Simulation summary

Ge (Fd-3m), ordered alloy with P on 1 of 16 Ge sites, neutral Ge15P cell of symmetry R3m, in tension along [111], other stresses relaxed by HSE06 on r2SCAN geometries (remark: on a coarse k-mesh that may miss the band edges) => band gap at the r2SCAN peak stress (highest occupied to lowest unoccupied level, zero if the solute adds carriers) 0.00 eV